Simulation summary

Compound & Space group & Functional & Remark & Surface formation energy [J/m²] \\
\hline
rhombohedral Ca$_2$PF(0001) surface & R-3m & DFT-r2SCAN & perhaps lowered by a distortion & 0.30 \\
orthorhombic POBr$_2$F(101) surface & Pnma & r²SCAN+rVV10 & - & 0.11 \\
rhombohedral HgAl$_2$O(BO$_3$)$_2$(0001) surface & R32 & DFT-r2SCAN & - & 0.73 \\
tetragonal ordered Mg$_{0.5}$Cd$_{0.5}$GeP$_2$(103) surface & I-4 & DFT-r2SCAN & - & 0.84 \\